Calculated properties

crystal	case	method	remark	back-reaction barrier from the surface-bound products [eV]
α-cristobalite SiO2(101) with 4.9 single silanols per nm²	reaction O-Zr(NMe2)3* + N2H4 → O-Zr(NMe2)2(NHNH2)* + HNMe2 (co-reactant's ligand exchange; following O-H* + Zr(NMe2)4 → O-Zr(NMe2)3* + HNMe2; the grafted Zr is bonded to one O and one OH of the surface), 1.63 nm² cell	HSE06-D3(BJ)//r2SCAN+rVV10 with a ωB97M-V cluster correction	r2SCAN+rVV10 missed its lab check on barriers; a barrierless path may exist; other bonds change too; the starting surface has a lower form	0.91